Crystal	System	Method	Remark	Initial-state In 1s binding-energy shift (relative to its element's mean in the defect-free film) [eV]	Initial-state In 1s binding-energy shift (relative to the same atom without the defect) [eV]
melt-quenched amorphous InGaZnO<sub>4</sub> (quench rate 3 K/ps)	In atom (bonded to 5 O; to 6 O without the defect; 2.42 Å from the defect) at an O vacancy (charge 0; the missing O was bonded to 2 In and 1 Ga; nearest metals Ga at 1.5 Å, In at 1.8 Å, In at 2.4 Å, Zn at 3.2 Å and Zn at 3.2 Å)	r²SCAN	not checked against measurements; a learned potential made the glass; with the core hole its sign may differ	0.41	0.31